Simulation summary

| formula | symmetry | system | functional | remark | result |
|---|---|---|---|---|---|
| attack of HF(aq) that breaks the Si–N bond of SiF3-NHSiF3 (a cluster representing silicon nitride) | - | 3 further explicit waters, etchant at 1 mol/L, associative path | ωB97M-V/C-PCM//B3LYP-D4 | this method missed its lab check; the change with temperature is unreliable; ωB97M-V's Si-N barriers are far below those from measured etch rates | base-10 logarithm of the per-bond Eyring rate in s⁻¹ at 80 °C and an etchant concentration of 1 mol L⁻¹ 7.0 |
| all-amorphous Al2O3-on-SiO2 stack | - | Al atom (bonded to 1 H at 1.56 Å and 3 O at 1.72 to 1.83 Å; bonded to the added H; 0.5 Å into the amorphous SiO2 from the interface) at interstitial H (charge -1; 1.4 Å into the amorphous SiO2 from the interface) in a stack | HSE06 ΔSCF | atoms' shifts narrowly missed their lab check; one small model of the interface; the frozen core made Al's shifts 12% off in test molecules; includes this model's interface dipole; not converged with the cell's size | Al 2p chemical shift from the average binding energy in the bulk-like region of the amorphous Al2O3 in the absence of the defect -1.39 eV |
| the product complex of the gas-phase ligand exchange Ir(cod)Cp + Al(CH3)3 → Ir(CH3)(cod) + Al(CH3)2Cp | - | singlet; cod: 1,5-cyclooctadiene | PW6B95-D3(BJ)//ωB97X-D3(BJ) | not checked against measurements | H_rel (298 K, separated reactants as zero) 3.5 kJ/mol |
| Zr–O bond-breaking step in the wet etching of ZrO2 (modeled by the Zr(OH)3-OZr(OH)3 cluster) by aqueous HO2⁻ with retention of the etchant's O–O bond | - | 3 further explicit waters, etchant at 1 mol/L, a path on which the metal first binds the new group | PBE0-D3(BJ)/SMD//B3LYP-D4 | this method missed its lab check; includes the metal's uptake of water; the metal may hold too few waters; forms with a further bridge, which can be much lower, were left out | Gibbs free energy of the reactant complex relative to the separated reactants at 25 °C -71.8 kJ/mol; G_rel of the 1st intermediate (intact bond, new metal-bound group other than H2O, T = 25 °C, referenced to separated reactants) -89.9 kJ/mol; ΔG of the second intermediate vs. separated reactants (bond intact, new ligand other than H2O on the metal, 25 °C) -98.7 kJ/mol; free energy of the H-transfer transition state TS3 relative to the isolated reactants at 25 °C -56.4 kJ/mol; ΔG(separated reactants → Int3, 25 °C) with the bond unbroken and a new metal-bound group other than H₂O -108.5 kJ/mol |
| clean Cu(111) | - | P atom (bonded to 3 N, and to Cu of the surface) of intact adsorbed P(NMe2)3, coverage 1.14 per nm² | PBEsol ΔSCF on r²SCAN+rVV10 geometries | its lab check passed, but had no case like this | P 2p3/2 core-level binding energy (CLBE, Fermi-level reference, aligned to one measured peak) 131.90 eV |
| conversion of adsorbed CHCCHCCH and adsorbed oxygen into adsorbed CHCCHCC and adsorbed OH on Ir(100) | - | - | RPBE//rev-vdW-DF2 | - | barrier height from the separately adsorbed reactants 1.00 eV |
| InP | #216 | magnesium on the indium sublattice at the In-core 30° Shockley partial dislocation, Burgers vector 1/6⟨112⟩, line along ⟨110⟩, glide plane (111), core structure: glide set, with its core atoms paired along the line, one defect per 16.7 Å of line | HSE06 on r²SCAN geometries | the same calculation in r2SCAN missed its lab check in Si; includes the potential of a charged line, which depends on the cell | dislocation binding energy for a Fermi level 0.83 eV above the valence band maximum, positive if attractive 0.68 eV; dislocation binding energy for a Fermi level 1.33 eV above the valence band maximum, positive if attractive 0.04 eV |
| an adatom of Cs on free-standing monolayer 2H-WSe2 | - | - | DFT-HSE06 | a carrier spreads over the cell; such sites, shapes and spins missed their lab check | net spin magnetic moment (q = 0) 1 μ_B; dNN(Cs–Se), q = 0 3.54 angstrom; z(Cs) − z(outer atomic plane), charge state q = 0 2.96 angstrom; net atomic charge of Cs from Bader analysis, charge state 0 0.90 e |
| amorphous Ga-Zn oxide (Ga:Zn = 2:1) | - | O atom (bonded to 3 Ga; 2.39 Å from the defect) at an O vacancy holding one H (charge +1; as H on metal; the missing O was bonded to 2 Ga and 2 Zn; nearest metals Zn at 1.9 Å, Ga at 1.9 Å, Zn at 2.4 Å, Ga at 2.4 Å and Zn at 3.4 Å) | DFT-r2SCAN | such values missed their lab check; a learned potential made the glass | ¹⁷O quadrupolar coupling constant C_Q 4.48 MHz; electric field gradient asymmetry parameter 0.35 |
| Ni3Si | #221 | interstitial phosphorus diffusion, on the way P takes a site of Ni and pushes that atom out | DFT-r2SCAN | not checked against measurements; the small cell strains the interstitial, raising its energy; the small cell strains the saddle, raising its energy; one hop wasn't confirmed by a DFT saddle, so a barrier may be higher | migration energy for three-dimensional diffusion excluding zero-point energy 0.55 eV; zero-point-corrected energy barrier to three-dimensional migration 0.52 eV |
| thermal ALD of ZrAl3 on Al-terminated D023-ZrAl3(110) from ZrCl4, then Al(CH3)3 | - | doses: 10 Pa for 2 s then 100 Pa for 10 s, with 5 s purges | a mean-field microkinetic model on r²SCAN+rVV10//rev-vdW-DF2 (worse than guessing on published processes) | this model missed its lab check; saturation is unsure, as dense layers rebuild the surface; the cycles deposit an excess of the co-reactant's metal, with solid C favoured; the co-reactant alone keeps depositing its own metal; not yet steady | net areal density of Al atoms added per cycle at 400 °C 44 atoms/nm²; net areal density of Zr atoms added per cycle at 400 °C 0.00 atoms/nm² |
| amorphous In-Zn oxide (In:Zn = 1:2) | - | Zn atom (bonded to 5 O; 3.80 Å from the defect) at an O vacancy (charge +2; the missing O was bonded to 2 In and 2 Zn; nearest metals In at 2.2 Å, Zn at 2.2 Å, In at 2.3 Å, Zn at 2.8 Å and Zn at 3.4 Å) | DFT-r2SCAN | not checked against measurements; a learned potential made the glass; without the cell's charged background, about 0.2 eV higher per unit of positive charge; with the core hole its sign may differ | initial-state chemical shift of the Zn 1s binding energy from its mean in the defect-free film -0.13 eV; initial-state zinc 1s core-electron binding energy minus that of the same atom without the defect 0.10 eV |
| gaseous InMe2(SiH3) | - | name: dimethyl(silyl)indium | binary-encounter-Bethe (BEB) theory on G0W0 levels//ωB97X-D3(BJ) | not checked against measurements | electron impact energy at maximum σ_ion 66 eV |
| beta-Ga2O3 | #12 | Ca_Ga–Li_Ga center, charge -2, spin 1/2, on the Ga site with 4 O at a mean 1.84 Å and the Ga site with 6 O at a mean 2.00 Å, about C1 symmetry, nucleus: Ga with 4 O at 1.78 to 1.89 Å, 3.01 Å from the atom with the most spin | DD-PBE0 on HSE06 geometries | - | net spin within the atom's Voronoi cell -0.001 electrons |
| clean hexagonal La2O3(0001) | - | surface O atom (bonded to 4 La; 0.9 Å below the adsorbate-free surface's top heavy atom; one of 3 alike) beside reacted hexafluorobutadiene (split into 3 × F (on La) and C4F3 (on La and O)), coverage 0.83 per nm² | PBEsol ΔSCF on r²SCAN+rVV10 geometries | its lab check passed, but had no case like this; the substrate's O line converged slowly; other products may be lower; a little less sure, as it converged slowly | ΔEB(O 1s) relative to the substrate line 0.06 eV |
| In_3/1T-HfS2 (monolayer) | - | lowest form found, unreacted with the surface | DFT-PBEsol | the same calculation in r2SCAN+rVV10 missed its lab check | energy per atom to break the cluster up completely into isolated adatoms on the surface -0.12 eV; ΔE for detaching one adatom to infinite separation on the surface -0.19 eV; per-atom atomisation energy of the adsorbed cluster into gas-phase atoms, leaving the clean slab 2.38 eV |
| pristine (001) facet of m-HfO2 | - | surface Hf atom (bonded to 5 O, and to F and C of the adsorbate; 1.4 Å below the adsorbate-free surface's top heavy atom) beside reacted hexafluorobutadiene (split into C4F4 (on Hf and O) and 2 × F (on Hf)), coverage 0.95 per nm² | r²SCAN ΔSCF on r²SCAN+rVV10 geometries | its lab check passed, but had no case like this; the surface is metastable, as it has a lower form; its calibration, in a metal, may not carry over; other products may be lower; less sure for a transition metal in a compound | EB(Hf 4f7/2) (adsorbate-free surface E_vac = 0, calibrated to one experimental line) 22.39 eV |
| MoP | #187 | vacancy-mediated potassium diffusion, on Mo's site, paired with a vacancy of Mo | RPBE on r²SCAN geometries | the same calculation in r2SCAN missed its lab check; a structure wasn't relaxed in its final electronic state; an upper bound | activation energy of diffusion at a fixed vacancy concentration 3.28 eV |
| Si(100)-(2×1), with one H on each dimer atom | - | band of the antisymmetric Si-C stretch of CH3 bonded to Si (mixed with the rock of CH3 bonded to Si; one mode per cell) at the reacting site after the step Si-H* + SiMe3Cl → Si-SiMe3* + HCl, 1.2 nm² cell | r²SCAN+rVV10 | not checked against measurements; the product may have lower forms | infrared band strength per cell for out-of-plane polarisation 0.0 km/mol |
| α-GaN | - | Mn_Ga–Sc_Ga center, charge -1, spin 5/2, about Cs symmetry, nucleus: Sc with 4 N at 2.02 to 2.07 Å, part of the defect, 3.2 Å from the atom with the most spin | PBEsol on HSE06 geometries | not checked against measurements | e²qQ/h of ⁴⁵Sc 7.94 MHz |
| anatase cell of 16 TiO2 units with magnesium replacing 1 of the titanium atoms and 2 H in the interstices | - | lowest arrangement found, stress-free, space group P1, the ideal anatase cell's axes a ≤ b | r²SCAN+rVV10 | this method missed its lab check | relative contribution of the soft mode to the lattice dielectric constant along c 0.16 |
| conversion of adsorbed CH2C(O)CHC(O)O and adsorbed oxygen into adsorbed CHC(O)CHC(O)O and adsorbed OH on Pt(111) | - | - | optB88-vdW//rev-vdW-DF2 | the same calculation in rev-vdW-DF2 missed its lab check | barrier height from the separately adsorbed reactants 1.63 eV |
| gas-phase reaction RhBr2 → RhBr + Br | - | - | a collision-limit estimate on CCSD(T)//PBE0-D3(BJ) | not checked against measurements; spin-orbit coupling is treated only roughly; the program warned about an electronic state | log10 of the upper-bound first-order rate constant (s⁻¹) in the high-pressure limit at 200 °C -11.4; log10 of the upper-bound first-order rate constant (s⁻¹) in the high-pressure limit at 300 °C -6.6; log10 of the upper-bound first-order rate constant (s⁻¹) in the high-pressure limit at 400 °C -3.1 |
| amorphous InGaZnO4 surface carrying 6.9 × 10¹⁴ OH/cm² | - | band of the Zn-C stretch of CH2 bonded to C and Zn (mixed with the Ga-O stretch of O bonded to Ga, In and Zn; one mode per cell) at the reacting site before the step O-H* + O-ZnEt* → (O)2Zn* + C2H6 (earlier: ZnEt2 binds at O-H and loses Et as C2H6), 1.2 nm² cell | r²SCAN+rVV10 | one small patch, and a learned potential made the glass | average length of the stretching bonds 1.928 angstrom; interatomic force constant along the bond axis, from the Cartesian Hessian 11.8 eV/Å²; contrib. of named motion to band 48 % |